DFT results

We ran BEEF-vdW on orthorhombic WIrRh2 in Cmcm and found that its mean density of states in a window of roughly ±0.4 eV centred on EF is 0.736 states/eV per atom and its energy relative to the composition-weighted average of WIr3 and WRh3 in their P63/mmc forms is -5.593 meV/atom.
We ran r2SCAN+SOC on Ca3Cd2Al in P4/mmm and found that its mean density of states in a window of roughly ±0.4 eV centred on EF is 0.531 states/eV per atom.
When Sc2AgF8 in C2/m is calculated with r2SCAN meta-GGA, the mean density of states in a window of roughly ±0.4 eV centred on EF is 0.209 states/eV per atom.
We ran BEEF-vdW on trigonal ordered PtS0.6SeTe0.4 in P3m1 and found that its mean density of states in a window of roughly ±0.4 eV centred on EF is 0.234 states/eV per atom.
When orthorhombic NbVN2 in Pmm2 ((2,2) superlattice) is calculated with GGA-PBEsol, the mean density of states in a window of roughly ±0.4 eV centred on EF is 0.211 states/eV per atom.
We ran GGA-PBEsol on In3Au6Bi2Sb in P1 and found that its mean density of states in a window of roughly ±0.4 eV centred on EF is 0.377 states/eV per atom and its frequency of the highest optical mode at Γ in the computed cell is 133.1 1/cm.
As measured, Fe3O4 (Fd-3m) at ambient pressure has an ordered moment of 3.82 μB (for Fe, A site, polarized neutron diffraction). We ran DFT-LDA on cubic Fe3O4 in Fd-3m (under 5 GPa pressure) and found that its mean density of states in a window of roughly ±0.4 eV centred on EF is 0.917 states/eV per atom, its degree of spin polarisation around EF is -77.47 % and its maximum local spin moment is 3.194 Bohr magnetons.
We ran MS-B86bl on hexagonal ScRu6P4 in P-6m2 and found that its mean density of states in a window of roughly ±0.4 eV centred on EF is 0.432 states/eV per atom.